Simulation summary

[r²SCAN] alpha-quartz SiO2 [P3221], Al on Si's site next to Al on Si's site, charge -1, C1 symmetry: mean Al–O distance (defect Al to 3 O neighbours) = 1.714 angstrom, total magnetic moment (spin contribution) = 1 μ_B